First-principles data

* Pt5Ni (Cmmm), (010) surface, 11.6 Å film: DFT (PBEsol) calculated band gap 0.00 eV
* trigonal IrBaGeO6 (11-20) surface (P312), d_slab = 10.2 Å: hybrid DFT (HSE06) (remark: not the ground state) electron affinity χ 5.90 eV
* tetragonal Rh4SrSi3 (P4/mmm), neutral silicon-on-rhodium antisite, 32-atom supercell: hybrid DFT (HSE06) density of states within about 0.4 eV of the Fermi energy 0.283 states/eV per atom
* trigonal YHBrI (P-3m1), freestanding sheet, 3-layer slab: HSE06+D3 z_max − z_min of the atomic positions 19.13 Å, mean interlayer spacing ⟨d⟩ 7.564 Å
* La2AgCu (Pmn21), (100) surface, 7.0 Å film: hybrid DFT (HSE06) vacuum work function 3.03 eV
* hexagonal TlYSSe (11-20) surface (P6_3mc), d_slab = 8.0 Å: HISS calculated min. direct gap 2.924 eV
* tetragonal SnIn2Te (I-42d), neutral tin-on-tellurium antisite, pure-element reservoirs, 32-atom supercell: r2SCAN+D3(BJ) (remark: doubtful) defect formation enthalpy ΔHf 1.36 eV
* Sc3Zn2Ga (P-3m1), Ti substituting for Sc (8-fold site), 1 in 18: PET-MAD-S 1.6 (machine-learned potential) ΔE_sub 0.74 eV
* monoclinic ReO2F3 (P2_1/c), chlorine atom occupying an oxygen lattice site (site 2 of 2), 1 out of 16: DFT (r2SCAN) (remark: doubtful: the result may have an error that comes from the set-up or the analysis) highest spin moment of any atom 0.415 μB
* Fe3CoNi6 (P21/m), (010) surface, 6.0 Å film: DFT (r2SCAN) vacuum work function 4.93 eV
* tetragonal Ru2ZrSi2 (I4/mmm): MACE-MPA-0 (machine-learned potential) atomic volume 15.8 Å³/atom
* trigonal Ni8CoMn2Fe (P-31m): HSE12s (remark: doubtful: the cell isn't fully relaxed) atomic volume 13.3 Å³/atom